Simulation summary

Compound & Symmetry & System & Functional & Cell volume per atom [Å3/atom] \\
\hline
tetragonal SrInVO$_4$ & I4mm & P = 5 GPa & PET-OMat-S (machine-learned potential) & 13 \\